Simulation summary

compound & system & theory & remark & activation energy offset from nickel self-diffusion by vacancy hopping (migration energy difference minus vacancy binding energy) [eV] \\
\hline
Ni-site Ge in amorphous Ni$_{50}$Zr$_{50}$ & averaged over the different sites & RPBE on r2SCAN geometries & the same calculation in r2SCAN missed its lab check; a learned potential made the glass; only 2 sites gave a value; sites were chosen for an easy hop of the host's atom & 0.07 \\